compound & space group & case & functional & remark & result \\
\hline
Pt2NiGa & P4/mmm & +6.75% shear strain between [001] and [100] & HSE06 & doubtful: the cells may be in different spin or electronic states, so their differences needn't come from the stated change & DOS within ~0.2 eV of E$_{F}$ 0.249 states/eV per atom; spin polarization near the Fermi level -28.38 %; largest atomic spin magnetic moment 0.973 μB; elastic strain energy -7.018 meV atom⁻¹ \\
RhPdZnGe & P4mm & - & r2SCAN & - & DOS within ~0.2 eV of E$_{F}$ 0.483 states/eV per atom; mean Fermi velocity ⟨v$_{F}$⟩ 4.097 10⁵ m/s; intraband plasma frequency ω$_{p}$ (isotropic average) 4.587 eV; basal-plane Drude plasma energy ħω_p 5.037 eV; unscreened plasma frequency along c 3.515 eV; direction-averaged ρλ 12.61 10⁻¹⁶ Ω m² \\
intermetallic Au$_{5}$Ag & P4/mmm & - & PBEsol & - & DOS within ~0.2 eV of E$_{F}$ 0.305 states/eV per atom; intraband plasma frequency ω$_{p}$ (isotropic average) 8.600 eV; basal-plane Drude plasma energy ħω_p 8.853 eV; unscreened plasma frequency along c 8.070 eV; direction-averaged ρλ 8.762 10⁻¹⁶ Ω m²; product of resistivity and electron mean free path in the ab plane 8.216 10⁻¹⁶ Ω m² \\
intermetallic Ta$_{2}$RuAl & Immm & - & HSE06 & - & DOS within ~0.2 eV of E$_{F}$ 0.516 states/eV per atom; mean Fermi velocity ⟨v$_{F}$⟩ 4.947 10⁵ m/s \\